Calculated properties

[r2SCAN+rVV10] In(SeO3)Cl (space group Pnma): ρ = 4.66 g/cc, formation energy ΔEcp relative to the most competing phases = 38 meV atom⁻¹, energy of cohesion = 3.81 eV atom⁻¹
[r²SCAN] tolbachite (copper(II) chloride) (space group C2/m): ρ = 3.25 g/cc, formation energy ΔEcp relative to the most competing phases = -152 meV atom⁻¹, energy of cohesion = 2.92 eV atom⁻¹ [experimental value: density = 3.39 g/cm³ (293 to 298 K), cohesive energy = 2.85 eV per atom (heats of formation)]
[r²SCAN] YSc2ZrTiN5 (space group R3m): ρ = 5.51 g/cc, formation energy ΔEcp relative to the most competing phases = 56 meV atom⁻¹, Fermi-level density of states = 0.25 per eV per atom
[r²SCAN] lanthanum bromide (space group R-3), spin-unpolarized: ρ = 3.62 g/cc [experimental value: LaBr3 (P63/m): density = 5.057 g/cm³ (298 K)]
[r2SCAN+rVV10] Sc2Se2S (space group R-3m): ρ = 4.06 g/cc, formation energy ΔEcp relative to the most competing phases = 76 meV atom⁻¹, energy of cohesion = 5.36 eV atom⁻¹
[r²SCAN] Ga3VO7 (space group R3m): ρ = 4.73 g/cc, formation energy ΔEcp relative to the most competing phases = 22 meV atom⁻¹, energy of cohesion = 5.21 eV atom⁻¹
[r²SCAN] Ti2Nb2W2Zn (space group I4/mmm): ρ = 10.36 g/cc, formation energy ΔEcp relative to the most competing phases = 16 meV atom⁻¹, energy of cohesion = 5.76 eV atom⁻¹, Fermi-level density of states = 0.90 per eV per atom
[r²SCAN] WRe8Ru (space group Amm2): ρ = 20.04 g/cc, energy of cohesion = 7.42 eV atom⁻¹, Fermi-level density of states = 0.79 per eV per atom
[r²SCAN] Lu3ZrN4 (space group Cmmm): ρ = 10.86 g/cc, formation energy ΔEcp relative to the most competing phases = -1 meV atom⁻¹, energy of cohesion = 6.79 eV atom⁻¹, Fermi-level density of states = 0.14 per eV per atom
[r2SCAN+rVV10] WTeSe (space group P-3m1): ρ = 9.36 g/cc, energy of cohesion = 4.85 eV atom⁻¹
[r²SCAN] Fe2VAl (space group P4/mmm): ρ = 6.90 g/cc, formation energy ΔEcp relative to the most competing phases = 64 meV atom⁻¹, energy of cohesion = 4.60 eV atom⁻¹, Fermi-level density of states = 0.28 per eV per atom
[r²SCAN] Si3Te5S (space group P21/c): ρ = 4.23 g/cc, formation energy ΔEcp relative to the most competing phases = 21 meV atom⁻¹, energy of cohesion = 3.34 eV atom⁻¹
[r2SCAN+U] La2CoMnO6 (space group P21/c): ρ = 6.84 g/cc, formation energy ΔEcp relative to the most competing phases = -37 meV atom⁻¹
[r²SCAN] Al4B6O15 (space group R3): ρ = 2.80 g/cc, formation energy ΔEcp relative to the most competing phases = -6 meV atom⁻¹, energy of cohesion = 6.65 eV atom⁻¹
[r²SCAN] AlIr2O6 (space group Pbcn): ρ = 9.38 g/cc, formation energy ΔEcp relative to the most competing phases = 118 meV atom⁻¹, energy of cohesion = 5.34 eV atom⁻¹, Fermi-level density of states = 0.38 per eV per atom
[r²SCAN] MnCu7 (space group I4/mmm): ρ = 8.74 g/cc, formation energy ΔEcp relative to the most competing phases = 14 meV atom⁻¹, energy of cohesion = 3.82 eV atom⁻¹, Fermi-level density of states = 0.31 per eV per atom
[r²SCAN] RhSbO4 (space group I41md): ρ = 7.15 g/cc, formation energy ΔEcp relative to the most competing phases = -43 meV atom⁻¹, energy of cohesion = 4.53 eV atom⁻¹
[r2SCAN+U] CsNa2Mo3O6 (space group P-3m1): ρ = 5.88 g/cc
[r²SCAN] silica (space group R32): ρ = 2.09 g/cc, formation energy ΔEcp relative to the most competing phases = 39 meV atom⁻¹, energy of cohesion = 6.43 eV atom⁻¹ [experimental value: SiO2 (hexagonal quartz-like): density = 2.65 g/cm³; SiO2 (phase not stated): cohesive energy = 445.8 kcal/mol, or 6.444 eV per atom (atomization enthalpy of polymeric solid)]
[r²SCAN] HgBe4Te2Se2 (space group P3m1): ρ = 5.54 g/cc, formation energy ΔEcp relative to the most competing phases = 86 meV atom⁻¹, energy of cohesion = 3.34 eV atom⁻¹
[r2SCAN+rVV10] ZnHf4S8 (space group F-43m): ρ = 6.28 g/cc, formation energy ΔEcp relative to the most competing phases = 9 meV atom⁻¹, energy of cohesion = 5.74 eV atom⁻¹, Fermi-level density of states = 0.37 per eV per atom
[GGA-PBEsol] PaTcGe (space group Pnma): ρ = 12.14 g/cc, Fermi-level density of states = 0.81 per eV per atom
[r2SCAN+rVV10] arsenic tritelluride (space group P21/c): ρ = 5.60 g/cc, formation energy ΔEcp relative to the most competing phases = 35 meV atom⁻¹, energy of cohesion = 2.70 eV atom⁻¹ [experimental value: density = 6.1 g/cm³; As2Te3 (C2/m): cohesive energy = 2.64 eV per atom (heats of formation)]
[r²SCAN] NaLaAl4Si4 (space group P4/mmm): ρ = 3.30 g/cc, formation energy ΔEcp relative to the most competing phases = 57 meV atom⁻¹, energy of cohesion = 4.03 eV atom⁻¹, Fermi-level density of states = 0.21 per eV per atom